We ran r²SCAN on the (110) surface of Cs2ZrCl6 (space group Fm-3m) (14.6 Å film) and found that its E_vac − E_CBM is 3.50 eV.
We ran HSE06 on Cd4Hg3ZnS8 (space group Pm) and found that its calculated largest gap near E_F is 1.429 eV and its calculated gap between the highest occupied and lowest unoccupied levels is 1.429 eV.
We ran HSE06 on a (110)-oriented AuRu4Sc5 surface (space group P4/mmm) (9.1 Å slab) and found that its DOS within ~0.2 eV of E_F is 0.596 states/eV per atom.
We ran PET-OMat-S (machine-learned potential) on a sheet of V2Sn3S10 (space group C2/m) (1 layer) (remark: doubtful: it includes the strain energy of another functional's geometry) and found that its formation energy per atom is -0.53 eV atom⁻¹.